When monoclinic PuNaKCl6 (space group Cm, No. 8) ((001) biaxial strain, ε = +1%) is calculated with DFT-HSE06, the calculated band gap is 3.22 eV. When orthorhombic SnRb2Po2 (space group Ibam, No. 72) is calculated with DD-RSH-CAM, the calculated band gap is 1.44 eV. We ran DFT (LDA) on tetragonal CuCoO4 (space group I4_1md, No. 109) (at p = 4 GPa) and found that its calculated band gap is 0.00 eV. When zinc-blende VS is calculated with PBEsol+DMFT, the calculated band gap is 0.00 eV.